1. GeSi$_6$C$_7$ (R3m, #160): r²SCAN+rVV10 N(E) within ~0.4 eV of E$_F$ 0.191 states/eV per atom
2. SnGeSi (Cm, #8): optB88-vdW N(E) within ~0.4 eV of E$_F$ 0.121 states/eV per atom
3. TiVS4 (P-3m1), on the lattice of HfVS4: r²SCAN N(E) within ~0.4 eV of E$_F$ 0.397 states/eV per atom, spin polarization near E$_F$ 73.84 %, maximum site-projected spin moment 1.236 μB
4. Hf2Zr3TaN6 (P3m1), -4.5% biaxial strain in the (0001) plane, other dimensions held: GGA-PBE N(E) within ~0.4 eV of E$_F$ 0.297 states/eV per atom, strain energy E$_s$ 107.6 meV atom⁻¹, mean biaxial stress (tension positive) -35.90 GPa
5. Cr$_2$Nb$_2$C$_3$Si (P3m1, #156), under biaxial strain of +1% in the (0001) plane: GGA-PBEsol (remark: doubtful) N(E) within ~0.4 eV of E$_F$ 0.684 states/eV per atom, spin polarization near E$_F$ 16.54 %, maximum site-projected spin moment 1.418 μB
6. IrCuAs$_2$I$_2$ (P2$_1$/c, #14), under an applied pressure of 8 GPa: LDA N(E) within ~0.4 eV of E$_F$ 0.438 states/eV per atom
7. Hf$_2$PtGa (Pmmm, #47): r²SCAN N(E) within ~0.4 eV of E$_F$ 0.773 states/eV per atom
8. W$_2$Mo$_2$BP (P2$_1$, #4): optB88-vdW N(E) within ~0.4 eV of E$_F$ 0.552 states/eV per atom